Relaxed structures from a DFT study of the reaction O-H* + Mn(iPr-amd)2 → O-Mn(iPr-amd)* + HiPr-amd (first ligand exchange; iPr-amd = N,N'-diisopropylacetamidinato) on hydroxylated monoclinic HfO2(-111), with 2.3 terminal OH and 2.3 bridging OH per nm²

They can include metastable forms and reference structures, such as a clean host or a free molecule. Learned potentials proposed many of the starting structures, and made any amorphous part.

A slab (C8H28Hf36MnN2O78, net moment 5 μB), relaxed in r2SCAN+rVV10 with the first 45 atoms held:
153
Lattice="11.8704 0 0 -4.9449 11.0328 0 0 0 30" pbc="T T F"
H 5.751 0.775 6.004
H 0.148 4.439 6
H 6.411 8.122 6.001
O 6.536 0.742 6.556
O 0.933 4.409 6.553
O 7.196 8.091 6.554
H 7.313 2.317 6.789
H 1.708 5.995 6.787
H -3.897 9.674 6.787
O 7.827 3.063 7.194
O 2.221 6.74 7.193
O -3.384 10.418 7.194
O 10.59 0.437 7.717
O 4.985 4.115 7.717
O -0.62 7.793 7.717
O 4.18 0.523 7.891
O -1.425 4.201 7.891
O 4.84 7.878 7.891
O 1.743 1.992 8.309
Hf 9.5 2.307 8.263
O 8.008 5.67 8.308
Hf 3.895 5.984 8.263
O 2.403 9.348 8.307
Hf -1.71 9.662 8.263
Hf 6.26 0.164 8.485
O 8.253 0.694 8.528
Hf 3.756 2.563 8.468
Hf 0.655 3.841 8.484
O 2.648 4.372 8.528
Hf -1.849 6.241 8.467
Hf 6.92 7.519 8.484
O -2.957 8.05 8.527
Hf 4.416 9.918 8.467
Hf 0.508 0.409 8.787
Hf 6.774 4.087 8.787
Hf 1.168 7.764 8.787
O 5.817 2.115 9.188
O 0.213 5.793 9.187
O 6.478 9.47 9.187
O -0.555 2.245 9.378
O 5.71 5.923 9.378
O 0.105 9.6 9.378
O 8.502 3.201 9.729
O 2.897 6.879 9.728
O -2.708 10.556 9.728
O 3.697 2.763 10.431
O -1.905 6.447 10.434
O 4.364 10.122 10.434
O 6.615 0.143 10.789
O 1.007 3.828 10.783
O 7.276 7.517 10.795
O 0.205 0.294 10.94
O 6.469 3.982 10.946
O 0.864 7.652 10.938
Hf 5.496 1.979 11.291
Hf -0.112 5.655 11.291
Hf 6.152 9.328 11.289
Hf -0.271 2.277 11.542
Hf 0.388 9.626 11.54
O 4.224 0.411 11.61
O -1.382 4.092 11.61
Hf 5.994 5.965 11.593
O 4.882 7.768 11.597
O 9.627 1.677 11.686
O 4.022 5.354 11.687
O -1.596 9.038 11.677
Hf -2.697 10.854 11.745
Hf 8.507 3.508 11.757
Hf 2.919 7.168 11.761
Hf 8.363 0.117 11.979
Hf 2.756 3.793 11.974
Hf -2.852 7.465 11.987
O 1.769 1.793 12.346
O 8.032 5.487 12.351
O 2.432 9.14 12.352
O 7.236 1.954 12.496
O 1.633 5.63 12.504
O -3.987 9.311 12.543
O 4.546 2.997 12.835
O -1.054 6.683 12.84
O 5.217 10.322 12.857
O -0.278 2.543 13.568
O 5.965 6.259 13.616
O 0.371 9.871 13.57
O 8.807 3.515 13.917
O -2.391 10.886 13.912
O 3.213 7.188 13.962
O 2.421 3.652 14.066
O -3.161 7.364 14.094
O 3.082 11.025 14.058
Hf 1.474 1.7 14.501
Hf 7.689 5.388 14.535
Hf 2.135 9.021 14.489
O 5.601 1.376 14.729
O -0.008 5.067 14.714
Hf 7.596 1.924 14.78
Hf 4.496 3.202 14.796
Hf 1.99 5.6 14.776
Hf -1.106 6.875 14.801
Hf -3.598 9.313 14.762
Hf 5.16 10.583 14.805
O 0.251 0.117 14.949
Hf -1.266 3.476 15.024
O 6.503 3.74 14.995
O 0.9 7.442 15.019
O 6.3 8.782 15.003
Hf -0.583 10.825 15.027
Hf 5 7.124 15.263
O 9.663 1.565 15.418
O 4.044 5.186 15.426
O -1.552 8.929 15.429
O 3.907 9.065 15.512
O 3.267 1.663 15.578
O -2.325 5.342 15.579
O 6.766 6.331 16.033
O 0.413 2.715 16.092
O 1.082 10.066 16.093
H 0.926 3.481 16.473
H 1.608 10.824 16.469
O 7.314 1.305 16.72
O 1.686 4.984 16.71
O -3.673 9.08 16.903
H 2.534 4.855 17.141
H 8.138 1.26 17.213
H -2.745 9.051 17.166
H 2.085 7.59 17.535
Mn 7.057 7.598 17.531
H 4.022 9.275 17.617
N 4.829 7.392 17.683
H 6.727 3.692 17.859
H 8.272 4.533 17.956
C 3.951 8.437 18.306
C 2.463 8.102 18.421
C 5.111 6.327 18.537
H 1.896 9.03 18.521
C 7.488 4.052 18.55
H 4.236 4.389 18.65
H 3.062 5.713 18.747
N 6.363 6.187 18.847
C 4.051 5.392 19.047
H 7.916 3.19 19.067
H 2.24 7.487 19.295
C 6.917 5.044 19.558
H 5.553 9.197 19.571
C 4.507 8.889 19.654
H 8.792 6.033 19.956
H 3.932 9.739 20.027
H 6.131 4.548 20.139
H 4.08 5.313 20.137
H 4.449 8.095 20.404
C 7.989 5.546 20.516
H 8.422 4.715 21.074
H 7.579 6.267 21.225

A slab (C8H28Hf36MnN2O78, net moment 5 μB), relaxed in r2SCAN+rVV10 with the first 45 atoms held:
153
Lattice="11.8704 0 0 -4.9449 11.0328 0 0 0 30" pbc="T T F"
H 5.751 0.775 6.004
H 0.148 4.439 6
H 6.411 8.122 6.001
O 6.536 0.742 6.556
O 0.933 4.409 6.553
O 7.196 8.091 6.554
H 7.313 2.317 6.789
H 1.708 5.995 6.787
H -3.897 9.674 6.787
O 7.827 3.063 7.194
O 2.221 6.74 7.193
O -3.384 10.418 7.194
O 10.59 0.437 7.717
O 4.985 4.115 7.717
O -0.62 7.793 7.717
O 4.18 0.523 7.891
O -1.425 4.201 7.891
O 4.84 7.878 7.891
O 1.743 1.992 8.309
Hf 9.5 2.307 8.263
O 8.008 5.67 8.308
Hf 3.895 5.984 8.263
O 2.403 9.348 8.307
Hf -1.71 9.662 8.263
Hf 6.26 0.164 8.485
O 8.253 0.694 8.528
Hf 3.756 2.563 8.468
Hf 0.655 3.841 8.484
O 2.648 4.372 8.528
Hf -1.849 6.241 8.467
Hf 6.92 7.519 8.484
O -2.957 8.05 8.527
Hf 4.416 9.918 8.467
Hf 0.508 0.409 8.787
Hf 6.774 4.087 8.787
Hf 1.168 7.764 8.787
O 5.817 2.115 9.188
O 0.213 5.793 9.187
O 6.478 9.47 9.187
O -0.555 2.245 9.378
O 5.71 5.923 9.378
O 0.105 9.6 9.378
O 8.502 3.201 9.729
O 2.897 6.879 9.728
O -2.708 10.556 9.728
O 3.697 2.766 10.433
O -1.904 6.444 10.432
O 4.363 10.122 10.434
O 6.614 0.144 10.789
O 1.01 3.828 10.786
O 7.273 7.516 10.793
O 0.205 0.295 10.939
O 6.468 3.98 10.947
O 0.865 7.652 10.938
Hf 5.494 1.981 11.294
Hf -0.108 5.653 11.289
Hf 6.15 9.328 11.29
Hf -0.271 2.276 11.541
Hf 0.39 9.627 11.541
O 4.225 0.411 11.611
O -1.379 4.091 11.611
Hf 5.994 5.964 11.595
O 4.881 7.768 11.6
O 9.627 1.677 11.684
O 4.02 5.354 11.689
O -1.595 9.037 11.674
Hf -2.696 10.852 11.743
Hf 8.507 3.508 11.756
Hf 2.919 7.169 11.762
Hf 8.362 0.118 11.98
Hf 2.756 3.794 11.983
Hf -2.854 7.465 11.98
O 1.773 1.791 12.346
O 8.036 5.486 12.345
O 2.432 9.141 12.354
O 7.236 1.955 12.499
O 1.634 5.632 12.512
O -3.987 9.311 12.537
O 4.541 2.994 12.843
O -1.052 6.685 12.829
O 5.216 10.325 12.856
O -0.276 2.534 13.568
O 5.969 6.251 13.614
O 0.372 9.87 13.572
O 8.81 3.516 13.916
O -2.391 10.879 13.909
O 3.211 7.2 13.969
O 2.408 3.646 14.081
O -3.159 7.363 14.083
O 3.084 11.025 14.06
Hf 1.481 1.688 14.494
Hf 7.688 5.388 14.531
Hf 2.138 9.024 14.495
O 5.603 1.372 14.736
O -0.01 5.065 14.713
Hf 7.595 1.924 14.785
Hf 4.493 3.2 14.807
Hf 2.009 5.603 14.786
Hf -1.108 6.877 14.785
Hf -3.602 9.309 14.758
Hf 5.159 10.583 14.806
O 0.251 0.116 14.952
Hf -1.267 3.476 15.011
O 6.505 3.737 15
O 0.896 7.442 15.022
O 6.296 8.782 14.983
Hf -0.583 10.822 15.03
Hf 5.002 7.127 15.271
O 9.668 1.569 15.421
O 4.042 5.179 15.389
O -1.554 8.924 15.428
O 3.908 9.073 15.526
O 3.265 1.651 15.577
O -2.319 5.345 15.58
O 6.783 6.34 16.025
O 0.423 2.713 16.098
O 1.079 10.06 16.101
H 0.971 3.434 16.482
H 1.606 10.815 16.481
O 7.319 1.3 16.723
O 1.722 5.137 16.762
O -3.68 9.079 16.897
H 8.142 1.255 17.217
H 0.908 5.449 17.168
H -2.751 9.055 17.157
H 2.108 7.654 17.444
Mn 7.065 7.593 17.543
N 4.855 7.339 17.634
H 4.029 9.221 17.672
H 6.772 3.621 17.912
H 8.294 4.508 17.962
H 3.267 5.253 18.113
C 3.976 8.344 18.315
C 5.141 6.228 18.447
C 2.501 7.966 18.411
C 7.532 4.025 18.582
H 1.926 8.837 18.734
H 4.527 4.213 18.809
C 4.101 5.218 18.812
N 6.378 6.154 18.828
H 7.99 3.191 19.119
H 2.327 7.16 19.126
C 6.95 5.034 19.565
H 5.57 9.047 19.623
C 4.524 8.73 19.686
H 3.728 5.406 19.825
H 8.819 6.051 19.922
H 3.944 9.559 20.096
H 6.171 4.551 20.166
H 4.469 7.902 20.398
C 8.02 5.578 20.501
H 8.461 4.771 21.088
H 7.607 6.321 21.185

A slab (C8H28Hf36MnN2O78, net moment 5 μB), relaxed in r2SCAN+rVV10 with the first 45 atoms held:
153
Lattice="11.8704 0 0 -4.9449 11.0328 0 0 0 30" pbc="T T F"
H 5.751 0.775 6.004
H 0.148 4.439 6
H 6.411 8.122 6.001
O 6.536 0.742 6.556
O 0.933 4.409 6.553
O 7.196 8.091 6.554
H 7.313 2.317 6.789
H 1.708 5.995 6.787
H -3.897 9.674 6.787
O 7.827 3.063 7.194
O 2.221 6.74 7.193
O -3.384 10.418 7.194
O 10.59 0.437 7.717
O 4.985 4.115 7.717
O -0.62 7.793 7.717
O 4.18 0.523 7.891
O -1.425 4.201 7.891
O 4.84 7.878 7.891
O 1.743 1.992 8.309
Hf 9.5 2.307 8.263
O 8.008 5.67 8.308
Hf 3.895 5.984 8.263
O 2.403 9.348 8.307
Hf -1.71 9.662 8.263
Hf 6.26 0.164 8.485
O 8.253 0.694 8.528
Hf 3.756 2.563 8.468
Hf 0.655 3.841 8.484
O 2.648 4.372 8.528
Hf -1.849 6.241 8.467
Hf 6.92 7.519 8.484
O -2.957 8.05 8.527
Hf 4.416 9.918 8.467
Hf 0.508 0.409 8.787
Hf 6.774 4.087 8.787
Hf 1.168 7.764 8.787
O 5.817 2.116 9.188
O 0.213 5.793 9.187
O 6.478 9.47 9.187
O -0.556 2.245 9.378
O 5.71 5.923 9.378
O 0.104 9.6 9.378
O 8.502 3.201 9.728
O 2.897 6.879 9.728
O -2.708 10.556 9.728
O 3.699 2.765 10.428
O -1.904 6.451 10.433
O 4.369 10.13 10.439
O 6.619 0.142 10.792
O 1.007 3.829 10.78
O 7.276 7.522 10.795
O 0.201 0.289 10.941
O 6.47 3.984 10.947
O 0.864 7.655 10.937
Hf 5.498 1.978 11.288
Hf -0.113 5.655 11.289
Hf 6.151 9.329 11.294
Hf -0.272 2.276 11.54
Hf 0.388 9.628 11.541
O 4.223 0.41 11.601
O -1.383 4.092 11.601
Hf 5.998 5.968 11.596
O 4.88 7.767 11.587
O 9.631 1.671 11.701
O 4.025 5.357 11.699
O -1.598 9.038 11.683
Hf -2.697 10.852 11.742
Hf 8.506 3.514 11.76
Hf 2.918 7.171 11.757
Hf 8.365 0.113 11.99
Hf 2.754 3.795 11.97
Hf -2.856 7.463 11.99
O 1.769 1.79 12.335
O 8.036 5.493 12.35
O 2.434 9.142 12.354
O 7.238 1.956 12.494
O 1.634 5.633 12.5
O -3.991 9.31 12.554
O 4.539 2.988 12.824
O -1.057 6.682 12.836
O 5.212 10.281 12.892
O -0.272 2.555 13.559
O 5.989 6.295 13.616
O 0.384 9.884 13.568
O 8.806 3.528 13.915
O -2.379 10.895 13.907
O 3.202 7.204 13.956
O 8.023 0 14.07
O 2.409 3.643 14.055
O -3.164 7.374 14.103
Hf 1.475 1.707 14.49
Hf 2.137 9.03 14.494
Hf 7.684 5.408 14.561
O 5.608 1.374 14.711
O 0 5.065 14.695
Hf 7.597 1.942 14.773
Hf 4.495 3.191 14.78
Hf 1.988 5.6 14.775
Hf -1.098 6.874 14.794
Hf -3.56 9.329 14.763
Hf 5.157 10.602 14.838
O 0.25 0.119 14.903
Hf -1.265 3.487 15.011
O 6.495 3.751 14.969
O 0.904 7.446 15.025
Hf -0.576 10.839 15.023
Hf 4.941 7.1 15.25
O 6.331 8.794 15.216
O 4.046 5.168 15.338
O 9.66 1.579 15.39
O -1.521 8.921 15.386
O 3.905 9.084 15.529
O 3.269 1.66 15.573
O -2.311 5.345 15.573
O 0.404 2.705 16.088
O 6.785 6.329 16.079
O 1.078 10.077 16.107
H 0.923 3.467 16.473
H 1.595 10.836 16.48
O 7.286 1.388 16.728
O 1.674 4.971 16.697
O -3.531 9.265 16.912
H -2.608 9.093 17.129
H 2.476 4.909 17.22
H 8.064 1.435 17.289
Mn 6.874 7.928 17.254
N 4.483 7.132 17.433
H 11.452 0.159 17.546
H 9.673 0.25 17.515
H 4.404 5.085 17.603
H 2.223 8.294 18.012
C 10.553 0.265 18.162
C 4.354 8.315 18.161
H 2.917 9.902 18.213
H 6.663 5.585 18.326
C 4.513 5.921 18.301
C 3.001 8.857 18.518
N 5.465 8.903 18.475
H 10.597 1.249 18.632
H 2.403 6.09 18.88
C 5.843 5.717 19.036
C 5.522 10.178 19.189
C 3.375 5.878 19.326
H -4.225 10.048 19.513
H 2.832 8.816 19.598
H 5.794 4.816 19.652
H 6.055 6.557 19.705
H 3.334 4.888 19.784
H 4.617 10.308 19.793
H 3.549 6.598 20.13
C 6.736 10.168 20.106
H 11.753 0.075 20.655
H 6.676 9.35 20.826

A slab (C8H28Hf36MnN2O78, net moment 5 μB), relaxed in r2SCAN+rVV10 with the first 45 atoms held:
153
Lattice="11.8704 0 0 -4.9449 11.0328 0 0 0 30" pbc="T T F"
H 5.751 0.775 6.004
H 0.148 4.439 6
H 6.411 8.122 6.001
O 6.536 0.742 6.556
O 0.933 4.409 6.553
O 7.196 8.091 6.554
H 7.313 2.317 6.789
H 1.708 5.995 6.787
H -3.897 9.674 6.787
O 7.827 3.063 7.194
O 2.221 6.74 7.193
O -3.384 10.418 7.194
O 10.59 0.437 7.717
O 4.985 4.115 7.717
O -0.62 7.793 7.717
O 4.18 0.523 7.891
O -1.425 4.201 7.891
O 4.84 7.878 7.891
O 1.743 1.992 8.309
Hf 9.5 2.307 8.263
O 8.008 5.67 8.308
Hf 3.895 5.984 8.263
O 2.403 9.348 8.307
Hf -1.71 9.662 8.263
Hf 6.26 0.164 8.485
O 8.253 0.694 8.528
Hf 3.756 2.563 8.468
Hf 0.655 3.841 8.484
O 2.648 4.372 8.528
Hf -1.849 6.241 8.467
Hf 6.92 7.519 8.484
O -2.957 8.05 8.527
Hf 4.416 9.918 8.467
Hf 0.508 0.409 8.787
Hf 6.774 4.087 8.787
Hf 1.168 7.764 8.787
O 5.817 2.116 9.188
O 0.213 5.793 9.187
O 6.478 9.47 9.187
O -0.556 2.245 9.378
O 5.71 5.923 9.378
O 0.104 9.6 9.378
O 8.502 3.201 9.728
O 2.897 6.879 9.728
O -2.708 10.556 9.728
O 3.697 2.758 10.437
O -1.904 6.447 10.436
O 4.352 10.118 10.431
O 6.609 0.148 10.784
O 1.01 3.82 10.789
O 7.272 7.493 10.785
O 0.204 0.304 10.934
O 6.475 3.979 10.94
O 0.867 7.655 10.939
Hf 5.491 1.975 11.296
Hf -0.114 5.654 11.296
Hf 6.15 9.331 11.294
Hf -0.268 2.274 11.546
Hf 5.999 5.954 11.546
O 4.23 0.411 11.638
O -1.379 4.092 11.615
O 4.884 7.767 11.623
Hf 0.393 9.631 11.554
O 9.623 1.689 11.672
O 4.017 5.357 11.671
Hf 2.905 7.172 11.75
O -1.576 9.032 11.677
Hf 8.513 3.5 11.752
Hf -2.698 10.839 11.757
Hf 8.359 0.124 11.978
Hf 2.757 3.794 11.984
Hf -2.849 7.478 11.992
O 1.773 1.779 12.367
O 8.044 5.477 12.364
O 2.424 9.151 12.361
O 7.235 1.953 12.505
O 1.631 5.627 12.505
O -3.971 9.305 12.466
O 4.559 3.011 12.846
O 5.203 10.386 12.826
O -1.045 6.678 12.854
O -0.275 2.546 13.576
O 5.986 6.19 13.576
O 0.362 9.868 13.597
O 8.805 3.523 13.922
O 3.201 7.198 13.918
O -2.4 10.845 13.957
O 2.428 3.656 14.076
O -3.154 7.353 14.095
O 3.082 11.016 14.08
Hf 1.472 1.668 14.511
Hf 7.738 5.364 14.512
Hf 2.13 9.028 14.514
O 6.214 8.743 14.626
O 5.599 1.391 14.753
Hf 7.595 1.932 14.804
Hf 4.497 3.217 14.807
O 0.001 5.064 14.773
Hf 1.999 5.595 14.802
Hf -1.092 6.867 14.82
Hf -3.687 9.274 14.844
Hf 5.135 10.568 14.791
O 0.21 0.105 14.979
Hf -1.256 3.455 15.043
O 6.516 3.775 15.019
Hf 5.007 7.148 15.026
O 0.918 7.435 15.016
Hf -0.587 10.835 15.06
O 9.66 1.571 15.406
O 4.075 5.242 15.396
O -1.49 8.897 15.531
O 3.264 1.675 15.562
O -2.34 5.332 15.567
O 3.925 9.017 15.578
O 0.425 2.697 16.101
O 6.699 6.436 16.09
O 1.111 10.067 16.095
H 0.952 3.441 16.5
H 7.203 7.205 16.482
H 1.637 10.807 16.495
O 7.325 1.337 16.736
O 1.77 4.958 16.72
O -3.922 8.767 16.692
H 2.586 4.903 17.224
H 8.127 1.299 17.264
Mn -2.222 8.84 17.58
H -0.708 5.144 17.719
H 5.074 0.668 17.887
H 8.649 5.584 17.996
H 3.352 0.997 18.226
C 4.346 0.887 18.671
C -0.623 5.124 18.809
N -1.502 7.411 18.927
H 0.392 5.442 19.044
H 4.627 1.847 19.11
H -0.756 4.093 19.15
C 8.794 5.578 19.079
N -1.05 9.587 19.089
H 8.627 4.561 19.442
C -1.666 6.053 19.417
H 8.044 6.234 19.524
C -0.926 8.377 19.639
C -0.617 10.817 19.72
H 0.407 10.706 20.109
H 2.386 0.306 20.498
H -1.554 6.034 20.51
C 3.404 0.175 20.875
H 0.381 7.213 20.877
C -0.219 8.12 20.941
H 0.427 8.953 21.211
H 3.725 1.113 21.335
H -1.565 10.439 21.648
H -0.942 7.979 21.747

A slab (C8H28Hf36MnN2O78, net moment 5 μB), relaxed in r2SCAN+rVV10 with the first 45 atoms held:
153
Lattice="11.8704 0 0 -4.9449 11.0328 0 0 0 30" pbc="T T F"
H 5.751 0.775 6.004
H 0.148 4.439 6
H 6.411 8.122 6.001
O 6.536 0.742 6.556
O 0.933 4.409 6.553
O 7.196 8.091 6.554
H 7.313 2.317 6.789
H 1.708 5.995 6.787
H -3.897 9.674 6.787
O 7.827 3.063 7.194
O 2.221 6.74 7.193
O -3.384 10.418 7.194
O 10.59 0.437 7.717
O 4.985 4.115 7.717
O -0.62 7.793 7.717
O 4.18 0.523 7.891
O -1.425 4.201 7.891
O 4.84 7.878 7.891
O 1.743 1.992 8.309
Hf 9.5 2.307 8.263
O 8.008 5.67 8.308
Hf 3.895 5.984 8.263
O 2.403 9.348 8.307
Hf -1.71 9.662 8.263
Hf 6.26 0.164 8.485
O 8.253 0.694 8.528
Hf 3.756 2.563 8.468
Hf 0.655 3.841 8.484
O 2.648 4.372 8.528
Hf -1.849 6.241 8.467
Hf 6.92 7.519 8.484
O -2.957 8.05 8.527
Hf 4.416 9.918 8.467
Hf 0.508 0.409 8.787
Hf 6.774 4.087 8.787
Hf 1.168 7.764 8.787
O 5.817 2.115 9.188
O 0.213 5.793 9.187
O 6.478 9.47 9.187
O -0.555 2.245 9.378
O 5.71 5.923 9.378
O 0.105 9.6 9.378
O 8.502 3.201 9.729
O 2.897 6.879 9.728
O -2.708 10.556 9.728
O 3.699 2.755 10.437
O -1.905 6.446 10.433
O 4.354 10.118 10.429
O 6.606 0.151 10.795
O 1.014 3.819 10.787
O 7.272 7.496 10.785
O 0.204 0.301 10.934
O 6.474 3.978 10.938
O 0.866 7.658 10.947
Hf 5.492 1.973 11.295
Hf -0.109 5.655 11.288
Hf 6.151 9.332 11.29
Hf -0.269 2.273 11.535
Hf 5.997 5.953 11.544
O 4.229 0.41 11.64
O -1.38 4.093 11.604
O 4.885 7.767 11.62
Hf 0.387 9.639 11.61
O 9.62 1.69 11.669
Hf 8.513 3.501 11.747
O 4.018 5.356 11.668
Hf 2.903 7.175 11.745
O -1.579 9.027 11.685
Hf -2.686 10.835 11.761
Hf 8.358 0.125 11.973
Hf 2.762 3.795 11.981
Hf -2.85 7.471 11.983
O 1.777 1.774 12.358
O 8.042 5.475 12.357
O 2.43 9.156 12.352
O 7.231 1.957 12.515
O 1.631 5.628 12.502
O -3.969 9.307 12.474
O -1.049 6.669 12.842
O 5.205 10.382 12.818
O 4.567 3.005 12.852
O -0.275 2.552 13.558
O 5.986 6.185 13.575
O 0.355 9.871 13.656
O 8.806 3.529 13.915
O 3.202 7.191 13.907
O -2.386 10.84 13.992
O 2.429 3.666 14.063
O -3.165 7.341 14.085
O 3.093 11.024 14.073
Hf 1.468 1.661 14.478
Hf 7.74 5.366 14.507
Hf 2.116 9.029 14.492
O 6.226 8.739 14.618
O 5.601 1.401 14.846
Hf 7.6 1.936 14.791
Hf 4.501 3.224 14.811
O 0.008 5.059 14.768
Hf 2.003 5.595 14.79
Hf -1.091 6.857 14.8
Hf -3.676 9.28 14.8
Hf 5.137 10.562 14.78
O 0.207 0.105 14.959
Hf -1.255 3.457 15.026
O 6.522 3.78 15.016
Hf 5.003 7.155 15.016
O 0.92 7.424 15.034
Hf -0.604 10.874 15.262
O 9.672 1.574 15.393
O 4.072 5.25 15.405
O 3.236 1.7 15.515
O -1.511 8.848 15.5
O -2.336 5.332 15.573
O 3.94 9.009 15.566
O 0.419 2.7 16.087
O 6.697 6.44 16.094
O 1.245 10.06 16.081
H 0.953 3.446 16.472
H 7.197 7.205 16.481
H 1.759 10.808 16.468
O 1.775 4.954 16.725
O -3.925 8.838 16.7
O 7.414 1.377 16.758
H 8.28 1.334 17.175
H 2.614 4.899 17.19
H 3.757 2.983 17.421
H -0.194 6.327 17.447
Mn -2.229 8.961 17.472
H 1.745 1.383 17.567
H 5.368 2.214 17.604
N -0.914 10.89 17.631
C 4.397 2.387 18.076
N -0.477 8.807 18.44
C -0.084 10.044 18.361
C 3.699 1.07 18.457
C 2.188 1.227 18.548
C -0.323 6.411 18.528
H 6.424 0.457 18.6
H 1.321 7.773 18.716
H -1.389 6.362 18.776
H 1.731 0.34 18.995
H 4.572 2.986 18.973
H 0.179 5.544 18.956
C 0.274 7.711 19.042
H 1.945 9.818 18.972
C 1.145 10.557 19.049
H 1.932 2.091 19.169
H 4.038 0.843 19.473
H 0.952 10.72 20.112
C 0.205 7.762 20.566
H -0.837 7.719 20.891
H 0.732 6.907 20.994
H 0.651 8.671 20.968
